RPBE at r2SCAN's lattice run on diamond cubic Si [Fd-3m], Al on Si's site next to C on Si's site, charge -1, C3v symmetry finished: ⟨d(C–Si)⟩ (defect C, 3 neighbors, 64-site cell, 1 k-point) = 1.984 Å, d(Al–C) at the defect (64-atom host supercell, 1 k-point) = 2.096 Å